1. SiH₂Cl₂ adsorbed on the bare (111) facet of Pt, coverage 0.94 per nm², reacted: split into SiCl2 (on Pt) and 2 × H (on Pt), 2 Si-H bonds opened: rev-vdW-DF2 closest bonding distance of adsorbate Si to surface Pt 2.30 Å
2. ring species cyclo[CH(SiI)CHCHCHCH] adsorbed on Si-terminated PtSi(011), axes ordered b < a < c: rev-vdW-DF2 (remark: some starts fell apart, so it may be short-lived) shortest interfacial Si–Pt bond, adsorbate Si to surface Pt 2.46 Å, nearest-neighbour distance from adsorbate Si to surface Si 2.46 Å, shortest interfacial C–Si bond, adsorbate C to surface Si 1.95 Å, I–Si bond length in the adsorbate 2.53 Å, Si–C bond length in the adsorbate 1.99 Å, longest carbon-carbon bond length in the adsorbate 1.57 Å